Simulation summary

Al2SiO5/GaN(0001) interface, added Cl atom (bonded to 1 O at 1.62 Å and 1 Ga at 2.40 Å with an angle of 94°; 1.2 Å into the amorphous Al2SiO5 from the interface at the Ga face (0001) of GaN) at a Ga dangling bond (backed by three N) with added Cl (charge +2; at the interface at the Ga face (0001) of GaN) in a stack by HSE06 hybrid DFT (remark: one small model of the interface; includes a wider rearrangement of the stack; atoms move off their sites) => intrinsic-atomic-orbital (IAO) charge of Cl (ground state) 0.52 e